Cu2 In3 (space group P-3m1, No. 164)
functional: DFT (PBEsol)
ρ: 8.27 g/cm3
energy relative to competing phases: 75 meV per atom
total DOS at the Fermi energy: 0.37 per eV per atom

Pb3(BO3)2 (space group C2/m)
functional: r2SCAN+rVV10
ρ: 7.55 g/cm3
energy relative to competing phases: 27 meV per atom
atomisation energy per atom: 5.46 eV/atom

hexagonal delafossite YCuO2
functional: r2SCAN+rVV10
ρ: 5.05 g/cm3
energy relative to competing phases: 38 meV per atom
atomisation energy per atom: 6.16 eV/atom

F1 P1 Sr1 Zn1 (space group P4/nmm, No. 129)
functional: r2SCAN meta-GGA
ρ: 4.64 g/cm3
energy relative to competing phases: -8 meV per atom
atomisation energy per atom: 4.00 eV/atom

Ga1 Ge1 Se1 (space group R-3m, No. 166)
functional: r2SCAN+rVV10
ρ: 5.09 g/cm3
energy relative to competing phases: 8 meV per atom
atomisation energy per atom: 3.71 eV/atom

BaCu3Ge2 (space group C2/m)
functional: r2SCAN meta-GGA
ρ: 6.88 g/cm3
energy relative to competing phases: 53 meV per atom
atomisation energy per atom: 3.84 eV/atom
total DOS at the Fermi energy: 0.38 per eV per atom

Mg1 S1 Se1 Zn1 (space group P3m1, No. 156)
functional: r2SCAN+rVV10
ρ: 3.69 g/cm3
energy relative to competing phases: 39 meV per atom
atomisation energy per atom: 3.54 eV/atom

Bi2 K2 Pd1 (space group Cmcm, No. 63)
functional: r2SCAN+rVV10
ρ: 6.00 g/cm3
energy relative to competing phases: -10 meV per atom
atomisation energy per atom: 2.73 eV/atom

La4 N2 O1 (space group I4/mmm, No. 139)
functional: r2SCAN meta-GGA
ρ: 6.91 g/cm3
energy relative to competing phases: 90 meV per atom
atomisation energy per atom: 5.74 eV/atom
total DOS at the Fermi energy: 0.45 per eV per atom

Co2 Cu1 Ge2 (space group Pmma, No. 51)
functional: r2SCAN meta-GGA
ρ: 8.62 g/cm3
energy relative to competing phases: 25 meV per atom
atomisation energy per atom: 4.28 eV/atom
total DOS at the Fermi energy: 0.41 per eV per atom

Se1 Te2 (space group P6_3mc, No. 186)
functional: r2SCAN meta-GGA
ρ: 5.79 g/cm3
energy relative to competing phases: 65 meV per atom
atomisation energy per atom: 2.31 eV/atom

LaNiCuGe2 (space group P4/nmm)
functional: r2SCAN meta-GGA
ρ: 7.71 g/cm3
energy relative to competing phases: -14 meV per atom
atomisation energy per atom: 4.71 eV/atom
total DOS at the Fermi energy: 0.41 per eV per atom

Ge2 Hf2 Ta1 (space group P4/mbm, No. 127)
functional: r2SCAN meta-GGA
ρ: 12.70 g/cm3
energy relative to competing phases: -7 meV per atom
atomisation energy per atom: 6.39 eV/atom
total DOS at the Fermi energy: 0.33 per eV per atom

double perovskite LiLa2RuO6
functional: r2SCAN meta-GGA
ρ: 6.52 g/cm3
energy relative to competing phases: -50 meV per atom
atomisation energy per atom: 5.98 eV/atom

Co3 P1 W2 (space group P6_3/mmc, No. 194)
functional: r2SCAN meta-GGA
ρ: 13.74 g/cm3
energy relative to competing phases: 68 meV per atom
atomisation energy per atom: 5.74 eV/atom
total DOS at the Fermi energy: 0.79 per eV per atom

rhombohedral LaGaO3 (space group R-3c, No. 167)
functional: r2SCAN meta-GGA
ρ: 7.23 g/cm3
energy relative to competing phases: -15 meV per atom
atomisation energy per atom: 6.02 eV/atom
measured: LaGaO3 (perovskite, Pnma): density 7.208 g/cm³ (from unit-cell volume)